Within r2SCAN, Fe6CoSi in P4/mmm is found to have a plasma frequency ωp of 5.21 eV, an rms Fermi velocity ⟨v_F²⟩^(1/2) of 4.81 ×10⁵ m/s, a ρ0λ product of 11.6 ×10⁻¹⁶ Ω m², a smallest intraband plasma frequency of 5.01 eV, a plasma frequency along the direction where it is highest of 5.59 eV and a resistivity–mean free path product along the best axis of 11.2 ×10⁻¹⁶ Ω m².
Within r2SCAN, tetragonal TiTa₃Nb₄ in P4/mmm is found to have a plasma frequency ωp of 7.15 eV, an rms Fermi velocity ⟨v_F²⟩^(1/2) of 4.87 ×10⁵ m/s, a ρ0λ product of 5.06 ×10⁻¹⁶ Ω m², a smallest intraband plasma frequency of 7.07 eV, a plasma frequency along the direction where it is highest of 7.30 eV and a resistivity–mean free path product along the best axis of 5.01 ×10⁻¹⁶ Ω m².
orthorhombic Sr₂Zn₅Sn₃ in Ibam was studied in r2SCAN, where its plasma frequency ωp equals 3.60 eV, its rms Fermi velocity ⟨v_F²⟩^(1/2) equals 6.26 ×10⁵ m/s, its ρ0λ product equals 26.3 ×10⁻¹⁶ Ω m², its smallest intraband plasma frequency equals 2.77 eV, its plasma frequency along the direction where it is highest equals 3.97 eV and its resistivity–mean free path product along the best axis equals 22.5 ×10⁻¹⁶ Ω m².
monoclinic Ba₂Ni₂Ge₂N in C2/m was studied in r2SCAN, where its plasma frequency ωp equals 3.19 eV, its rms Fermi velocity ⟨v_F²⟩^(1/2) equals 4.63 ×10⁵ m/s, its ρ0λ product equals 23.5 ×10⁻¹⁶ Ω m², its smallest intraband plasma frequency equals 1.65 eV, its plasma frequency along the direction where it is highest equals 4.05 eV and its resistivity–mean free path product along the best axis equals 15.2 ×10⁻¹⁶ Ω m².
trigonal K₃LiMn₂Br₉ in P3̄m1 was studied in r2SCAN+U+rVV10, where its plasma frequency ωp equals 0.97 eV, its rms Fermi velocity ⟨v_F²⟩^(1/2) equals 3.04 ×10⁵ m/s, its ρ0λ product equals 164 ×10⁻¹⁶ Ω m², its smallest intraband plasma frequency equals 0.68 eV, its plasma frequency along the direction where it is highest equals 1.08 eV and its resistivity–mean free path product along the best axis equals 134 ×10⁻¹⁶ Ω m².
Within r2SCAN, rhombohedral Y₃NbAl₈ in R3m is found to have a plasma frequency ωp of 2.33 eV, an rms Fermi velocity ⟨v_F²⟩^(1/2) of 3.18 ×10⁵ m/s, a ρ0λ product of 30.1 ×10⁻¹⁶ Ω m², a smallest intraband plasma frequency of 1.89 eV, a plasma frequency along the direction where it is highest of 2.52 eV and a resistivity–mean free path product along the best axis of 25.5 ×10⁻¹⁶ Ω m².
Within r2SCAN+rVV10, SrAuSb in P-6m2 is found to have a plasma frequency ωp of 2.23 eV, an rms Fermi velocity ⟨v_F²⟩^(1/2) of 4.85 ×10⁵ m/s, a ρ0λ product of 58.4 ×10⁻¹⁶ Ω m², a smallest intraband plasma frequency of 1.65 eV, a plasma frequency along the direction where it is highest of 2.47 eV and a resistivity–mean free path product along the best axis of 55.6 ×10⁻¹⁶ Ω m².
Within r2SCAN, hexagonal NbFeAl in P6̄2m is found to have a plasma frequency ωp of 1.84 eV, an rms Fermi velocity ⟨v_F²⟩^(1/2) of 2.43 ×10⁵ m/s, a ρ0λ product of 37.8 ×10⁻¹⁶ Ω m², a smallest intraband plasma frequency of 0.91 eV, a plasma frequency along the direction where it is highest of 2.92 eV and a resistivity–mean free path product along the best axis of 15.5 ×10⁻¹⁶ Ω m².